Computed values

PuB2O6 in C2/c
functional: r²SCAN+rVV10
bulk modulus B: 48 GPa

Ba122(105) slab in I4/mmm
functional: r²SCAN
surface energy γ: 0.75 J/m2

Ta3TiSi2(100) slab in Cmmm
functional: r²SCAN
surface energy γ: 3.03 J/m2

AgTaW3S8 in P63/mmc
functional: r²SCAN
average volume per atom: 19.5 A^3/atom

Ru2Sr7O12 in P2_12_12
functional: r²SCAN
bulk modulus B: 103 GPa

MoZr3Si4O16 in Pmm2
functional: r²SCAN
E_f: -3.13 eV per atom

Cs6Sb2Se7 in P2_1
functional: HSE06+D3
average volume per atom: 39.9 A^3/atom

AlNi5Co4 in Cmmm
functional: r²SCAN
calculated density: 8.54 g/cc
energy relative to the most stable decomposition products: 28 meV/atom
energy of cohesion: 4.73 eV per atom
Fermi-level density of states: 0.67 per eV per atom